Crystal & Symmetry & System & Functional & Volume [Å³/atom] \\
\hline
PdFeB$_{2}$ & Amm2 & under biaxial strain of +2.4% in the (001) plane & PET-OMat-S (machine-learned potential) & 9 \\
Al$_{3}$InZn$_{2}$ & Fmm2 & - & MACE-MPA-0 (machine-learned potential) & 18 \\
MoNbS$_{3}$Se & P3m1 & - & PBE+D3(BJ) & 18 \\
In$_{4}$CdMgO$_{8}$ & F$\bar{4}$3m & -3% axial strain in the [110] direction & GGA-PBEsol & 13 \\
Pb2ZrNbO6 & P4/mmm & at 4 GPa & SevenNet-l3i5 (machine-learned potential) & 14 \\
LaH$_{2}$Cl & P6/mmm & - & PET-OMAD-S (machine-learned potential) & 20 \\
H2TaNbSe6 & Fm-3m & at 4 GPa & WC & 24 \\
MoW$_{2}$O$_{9}$ & Cmmm & - & PET-MAD-S 1.6 (machine-learned potential) & 15 \\